First-principles data

Compound; Space group; System; Method; Remark; Result
reaction SnF2(NH2)2(g) + e⁻ → SnF(NH2)2⁺(g) + F(g) + 2e⁻; -; -; ωB97M-V//ωB97X-D3(BJ); not checked against measurements; 0 K thermochemical threshold energy 12.44 eV
Co_Al at the (211) twin boundary in θ-CuAl2; -; one solute atom per 0.74 nm²; PBEsol; not checked against measurements; E_seg at the most stable segregation site, relative to a substitutional site in bulk CuAl2 (negative if bound) -0.90 eV
clean alpha-Al2O3 (0001); -; etch step Br2(g) → Br (on 1 Al) + Br (on 1 O) (Br2 breaking its Br-Br bond), 1.37 nm² cell; transition-state theory on RPBE//r²SCAN+rVV10; not checked against measurements; "decadic logarithm of the barrier-crossing frequency per vacant site in s⁻¹ from the gas at 1 Torr and 600 °C -0.3; log10(k/s⁻¹) for barrier crossing from the adsorbed state at 25 °C 1.9; log10(k/s⁻¹) for barrier crossing from the adsorbed state at 250 °C 6.4; log10(k/s⁻¹) for barrier crossing from the adsorbed state at 600 °C 8.8"
diamond cubic Si; Fd-3m; In on Si's site next to N on Si's site, charge 0, atom: In with 1 N at 2.51 Å and 3 Si at 2.55 Å, part of the defect; r²SCAN ΔSCF; "such values missed their lab check, which had only other elements; one k-point can split like atoms by about 0.3 eV"; "In 3d BE shift referenced to the indium-on-silicon defect with charge -1 1.11 eV; initial-state In 3d binding-energy shift with respect to the In_Si defect with charge -1 0.91 eV; final-state relaxation contribution to the In 3d BE shift (reference: In on the Si sublattice at charge -1) 0.20 eV"
HfF3(OH2) + F channel of gas-phase HfF4(OH2) dissociation; -; -; ωB97M-V//ωB97X-D3(BJ); not checked against measurements; ΔE_diss(0 K) 7.00 eV
amorphous HfO2 with 6.7 OH per nm²; -; 1,2,4-triazole adsorbed, 1.19 nm² cell, gas at 10 Pa; transition-state theory on r²SCAN+rVV10; "not checked against measurements; one patch of a glass that a learned potential made"; base-10 logarithm of the equilibrium fractional coverage of the intact adsorbate at 250 °C, without reactions -0.1
O⁺ fragment ion production via e⁻ + NiOI → NiI + O⁺ + 2e⁻ in the gas phase; -; -; ωB97M-V//ωB97X-D3(BJ); "not checked against measurements; the double hybrid and the other functionals disagree"; 0 K thermochemical threshold energy 16.75 eV
the reaction N2H4* → 2 NH2* on Mo(110) precovered with 12.5 NH per nm²; -; 1.12 nm² cell; optB88-vdW//rev-vdW-DF2; "the same calculation in rev-vdW-DF2 missed its lab check on clean surfaces' barriers; the barrier may be too high, as the path starts above the reactants' lowest state"; "E_TS − E_IS, with the adsorbed reactant as initial state 1.10 eV; reverse activation barrier from the separately adsorbed products 3.47 eV; apparent activation barrier, referenced to the gas-phase reactant 0.33 eV; ΔE_TS relative to the clean surface (gas-phase reference for both) 1.80 eV"
Zn at the coincidence interface between Ru(0001) and bcc Ta(110); -; one solute atom per 0.76 nm², matched at 6:5 surface cells, rotated by 19.5°, Ta strained by 0.2% and -1.8%; PBEsol; "the same calculation in r2SCAN missed its lab check; an idealized interface, with no sites tried inside the Ta; the conductor would break within itself first"; Rice-Wang change in cleavage work per impurity atom (negative when embrittling), impurity left on the Ta side of the cleaved interface -0.40 eV
(001)-oriented SrIrO3/P4mm-PbTiO3/SrIrO3 heterostructure with SrO-terminated electrodes under short-circuit boundary conditions; -; 17 cation planes thick, ending in TiO2, cubic perovskite SrIrO3 strained to fit the film, abrupt single-domain model; TASK on r²SCAN+rVV10 geometries; "the same calculation in HSE06 missed its lab check; carriers spilled into the film in r2SCAN+rVV10, so barriers and fields reflect a pinned band edge, not the interface"; "Φ_n (P pointing away from the interface) 1.71 eV; electron barrier height for polarization directed toward the interface 0.05 eV; p-type SBH (polarization away from the interface) 0.74 eV; p-type SBH (polarization into the interface) 2.41 eV"
SiF4 on fully dehydroxylated α-quartz SiO2(0001), closed by siloxane bridges; -; coverage 0.70 per nm², intact; r²SCAN+rVV10; -; "d_min(Si_ads···O_surf), nonbonded 3.04 Å; maximum change in Si–F bond length upon adsorption 0.003 Å"
multilayer WSe2 with 6 layers in AbA–BcB–AbA–BcB–AbA–BcB registry; -; sites lettered from the bottom, anions in capitals; HSE06 on r²SCAN+rVV10 geometries; not checked against measurements; "absolute Γ-point VBM position (referenced to the vacuum above) -5.245 eV; layer-resolved VBM weight (layer 1, numbered bottom to top) 4 %; layer-resolved VBM weight (layer 2, numbered bottom to top) 18 %; layer-resolved VBM weight (layer 3, numbered bottom to top) 29 %; layer-resolved VBM weight (layer 4, numbered bottom to top) 31 %; layer-resolved VBM weight (layer 5, numbered bottom to top) 16 %"
low-density a-InGaZnO4 model with ρ = 4.75 g·cm⁻³; -; "Zn atom (bonded to 5 O; to 4 O without the defect; 2.38 Å from the defect) at an O vacancy holding two H (charge +2; as one H on metal and a hydroxyl; the missing O was bonded to 2 In, 1 Ga and 1 Zn; nearest metals Zn at 2.0 Å, Ga at 2.1 Å, In at 2.6 Å, In at 2.7 Å and Ga at 3.3 Å)"; r2SCAN; "not checked against measurements; a learned potential made the glass; without the cell's charged background, about 0.2 eV higher per unit of positive charge; with the core hole its sign may differ"; "initial-state Zn 1s binding energy relative to the average for zinc in the defect-free film 0.02 eV; initial-state zinc 1s core-electron binding energy minus that of the same atom without the defect -0.04 eV"
gas-phase reaction Ge(OMe)2 → GeH(OMe) + HCHO; -; -; r²SCAN-D4//PBE0-D3(BJ); not checked against measurements; molar enthalpy of reaction, Δ_rH_m, at 298 K 202.2 kJ/mol
Ru(0001)-(2×2) with 0.25 ML of O in hcp sites; -; "F atom (bonded to C; one of 6 alike) of intact adsorbed hexafluorobutadiene, coverage 0.99 per nm²"; r²SCAN ΔSCF on r²SCAN+rVV10 geometries; "its lab check passed, but had no case like this; at best metastable, as a reacted form is lower; a bond of the surface opens"; F 1s XPS peak position on a Fermi-referenced binding-energy scale calibrated with one measured line 685.34 eV
substitutional C at the O site in an amorphous Al2O3 stack between TaN(001) electrodes with 4.8 extra O/nm²; -; 2.1 Å from the electrode's outer plane at interface 1, at a site bonded to 2 Al + 1 Ta, 8.0×10¹³ per cm²; LAK; one site in one model; "defect-induced gain in Bader electrons of the electrode -0.30; q_B(C), the net Bader charge -1.89 e"